compound	symmetry	theory	E_f [eV/atom]
titanium platinum nickel germanide (Ti2PtNiGe2)	#160	SCAN	-0.99